DFT results

H/Si(001)-(2×1), band of the twist of GeH2 bonded to two Si (mixed with the wag of GeH2 bonded to two Si; one mode per cell) at the reacting site before the step H* + H* → H2(g) (with one atom from each of two neighbouring top atoms that aren't dimerised (SiH-H and GeH-H); each site atom also has an outer H), simulation cell of 2.4 nm² | rev-vdW-DF2 (remark: not checked against measurements) | per-cell infrared absorption intensity for light polarized normal to the surface 0.0 km/mol
β-Si3N4(0001) with 6.0 NH2/nm² and 6.0 NH/nm², band of the scissor of NH2 bonded to Si (2 modes per cell) at the reacting site before the step N-H* + SiMe3Cl → N-SiMe2Cl* + CH4, simulation cell of 1.5 nm² | r²SCAN+rVV10 (remark: not checked against measurements) | per-cell infrared absorption intensity for light polarized normal to the surface 60 km/mol
(101)-oriented alpha-cristobalite SiO2 with 4.9 surface NH2 sites per nm², band of the symmetric N-H stretch of weakly hydrogen-bonded NH2 bonded to Si (the higher in wavenumber of 2 such; 2 modes per cell) at the reacting site before the step N-H* + Hf(NEtMe)4 → N-Hf(NEtMe)3* + HNEtMe, simulation cell of 1.6 nm² | DFT-PBEsol (remark: not checked against measurements; one of several forms of this termination) | per-cell infrared absorption intensity for light polarized normal to the surface 0.1 km/mol
hydroxyl-terminated monoclinic HfO2(-111) with 2.3 terminal and 2.3 bridged OH per nm², band of the bend of OH bonded to two Hf (the 2nd highest in wavenumber of 5 such; one mode per cell) at the reacting site after the step O-H* + HfBr4 → O-HfBr3* + HBr, simulation cell of 1.3 nm² | DFT-PBEsol (remark: not checked against measurements; the product may have lower forms) | per-cell infrared absorption intensity for light polarized normal to the surface 10 km/mol